At the r²SCAN+rVV10 on r²SCAN geometries level, the recoil ejection of Si from the surface of Si(111), with one CH3 on each top Si atom (kick along the outward normal to the Si atom, which has 4 Si-Si bonds to the surface and lies 3.09 Å below the highest atom, 1.15 nm² cell at 0 K) (remark: the same calculation in r2SCAN missed its lab check on differences between elements' cohesive energies) shows an E$_{removal}$ (neutral Si to infinite separation, unrelaxed) of 9.38 eV.